{"compound": "Na₂Ag₂Sn", "space_group": "R3̄m", "system": "wavelength: 633, thickness: 10", "method": "PBEsol", "CIE 1976 colour parameter b*": -10, "CIELAB chroma": 17, "solar absorptance of a flat surface [%]": 38, "daylight transmittance at a film thickness of 10 nm [%]": 38, "energy width of the hyperbolic regime [eV]": 0.00, "polarization contrast in reflectance at 633 nm [points]": 22}
{"compound": "MgHgCd", "space_group": "I4mm", "system": "wavelength: 300, thickness: 10", "method": "PBEsol", "CIE 1976 colour parameter b*": 0.00, "CIELAB chroma": 0.00, "solar absorptance of a flat surface [%]": 18, "daylight transmittance at a film thickness of 10 nm [%]": 14, "energy width of the hyperbolic regime [eV]": 0.00, "polarization contrast in reflectance at 300 nm [points]": 2}
{"compound": "Pd₁₀Pt₁₂Cu₅", "space_group": "F4̄3m", "system": "wavelength: 633, thickness: 10", "method": "PBEsol", "CIE 1976 colour parameter b*": 5, "CIELAB chroma": 5, "solar absorptance of a flat surface [%]": 24, "daylight transmittance at a film thickness of 10 nm [%]": 21, "energy width of the hyperbolic regime [eV]": 0.00, "polarization contrast in reflectance at 633 nm [points]": 0}
{"compound": "Ni₅Te₄", "space_group": "Pmm2", "system": "wavelength: 633, thickness: 10", "method": "r2SCAN", "CIE 1976 colour parameter b*": 12, "CIELAB chroma": 12, "solar absorptance of a flat surface [%]": 44, "daylight transmittance at a film thickness of 10 nm [%]": 40, "energy width of the hyperbolic regime [eV]": 0.00, "polarization contrast in reflectance at 633 nm [points]": 12}
{"compound": "LuZr₃S₆", "space_group": "C2/m", "system": "wavelength: 633, thickness: 200", "method": "PBEsol", "CIE 1976 colour parameter b*": -4, "CIELAB chroma": 4, "solar absorptance of a flat surface [%]": 58, "daylight transmittance at a film thickness of 200 nm [%]": 0.0, "energy width of the hyperbolic regime [eV]": 0.38, "polarization contrast in reflectance at 633 nm [points]": 9}
{"compound": "Rb₆SeI", "space_group": "Amm2", "system": "wavelength: 633, thickness: 10", "method": "r2SCAN", "CIE 1976 colour parameter b*": 8, "CIELAB chroma": 13, "solar absorptance of a flat surface [%]": 67, "daylight transmittance at a film thickness of 10 nm [%]": 92, "energy width of the hyperbolic regime [eV]": 0.11, "polarization contrast in reflectance at 633 nm [points]": 13}
{"compound": "KPtSi", "space_group": "Pnma", "system": "wavelength: 633, thickness: 10", "method": "PBEsol", "CIE 1976 colour parameter b*": 11, "CIELAB chroma": 18, "solar absorptance of a flat surface [%]": 60, "daylight transmittance at a film thickness of 10 nm [%]": 66, "energy width of the hyperbolic regime [eV]": 0.77, "polarization contrast in reflectance at 633 nm [points]": 56}
{"compound": "Ti₂Au₂Al", "space_group": "I4/mmm", "system": "wavelength: 300, thickness: 10", "method": "PBEsol", "CIE 1976 colour parameter b*": 5, "CIELAB chroma": 5, "solar absorptance of a flat surface [%]": 36, "daylight transmittance at a film thickness of 10 nm [%]": 16, "energy width of the hyperbolic regime [eV]": 0.00, "polarization contrast in reflectance at 300 nm [points]": 7}